First-principles data

Crystal & Space group & System & Method & Remark & Result \\
\hline
GeH(SiH₃)F-H + CH3CO3H reaction in water (Ge-H bond oxidation, SiGe cluster model) & - & 3 additional explicit water molecules, 1 M etchant, stepwise oxidation & r2SCAN-D4/SMD//B3LYP-D4 & this method missed its lab check; B3LYP-D4 and ωB97M-V disagree, so the saddle may be misplaced; ωB97M-V's barriers for Ge and SiGe are far above those from measured etch rates & ΔG‡(25 °C, largest rise from reactants or any earlier minimum) 61.7 kJ mol⁻¹; per-bond log10 TST rate (rate in s⁻¹) for 1 M etchant at T = 25 °C 2.0 \\
OH-terminated α-cristobalite SiO₂(101) with 4.9 single Si-OH groups per nm² & - & band of the Si-O stretch of OH bonded to Si (mixed with the bend of OH bonded to Si; motion of the slab's own bonds; 4 modes per cell) at the reacting site before the step O-H* + Hf(NEtMe)4 → O-Hf(NEtMe)3* + HNEtMe, cell covering 1.6 square nanometres & rev-vdW-DF2 & such values missed their lab check in r2SCAN+rVV10 & harmonic freq. (intensity-weighted avg.) 893 cm⁻¹ \\
amorphous InGaZnO4 of low density (4.75 g/cm³) & - & O atom (bonded to 2 In and 2 Zn; 3.85 Å from the defect) at interstitial H (charge -1; as H on metal; nearest metals Ga at 1.6 Å, In at 2.9 Å, Zn at 2.9 Å, In at 3.1 Å and Zn at 3.1 Å) & HSE06 on r2SCAN geometries & such values missed their lab check; a learned potential made the glass; the structure isn't a minimum in HSE06; usually not the lowest form at this charge; includes a lasting rearrangement of the glass & ¹⁷O QCC (C_Q) -3.05 MHz \\
Ni in place of one Ru atom 3.9 Å below the stepped Ru(10-15) surface & - & - & BEEF-vdW on rescaled rev-vdW-DF2 geometries & the same calculation in rev-vdW-DF2 missed its lab check on pure metals & substitutional formation energy referenced to ferromagnetic solid Ni and to solid Ru 0.36 eV \\
orthorhombic NbOsTe₄ & Pmn2₁ & r2SCAN-optimized geometry with lattice parameters a < b < c & PBEsol & without dispersion, so weakly bound layers or chains may lie too far apart & ρλ along the a axis at constant λ 28.8 ×10⁻¹⁶ Ω m²; resistivity–mean free path product for transport along b, constant-λ approximation 99.3 ×10⁻¹⁶ Ω m²; c-axis ρ₀λ figure of merit in the constant-mean-free-path approximation 158 ×10⁻¹⁶ Ω m²; constant-mean-free-path ρλ (harmonic mean over the three principal axes) 58.7 ×10⁻¹⁶ Ω m² \\
beta-SiC & - & substitutional H impurity at the C site, charge state 0, 1 unpaired spin, H displaced from the lattice site & r2SCAN + T-matrix and Boltzmann transport & this method missed its lab check; leaves out scattering by the defect's spin or reorientation; may not be converged in the phonon mesh; rough, as it's largely extrapolated to long waves & lattice part of the thermal conductivity at 300 K with 1 × 10²¹ defects per cm³ 69.4 W m⁻¹ K⁻¹ \\
4H-SiC/SiO₂ heterostructure formed on the polar faces (model no. 4) & - & Si atom (bonded to 4 O at 1.59 to 1.63 Å; 4.7 Å into the amorphous SiO2 from the interface at the Si face (0001) of 4H-SiC) in a stack & PBEsol ΔSCF on HSE06 geometries & atoms' shifts narrowly missed their lab check; one small model of the interface; the frozen core made Si's shifts 12% too large in test molecules; includes this model's interface dipole & Si 2p chemical shift from the average binding energy in the bulk-like region of the 4H-SiC 2.46 eV; initial-state component of the Si 2p BE shift (vs. mean BE inside the 4H-SiC) 0.91 eV; total minus initial-state Si 2p core-level shift (both relative to the mean line inside the 4H-SiC) 1.55 eV \\
reaction CoCp(CO)2* → CoCp(CO)* + CO* on Al/Co-terminated CoAl(110) & - & - & optB88-vdW//rev-vdW-DF2 & this method puts whole depositions too far uphill; the program warned about an electronic state & ΔE_r (each adsorbed species calculated separately) -0.72 eV \\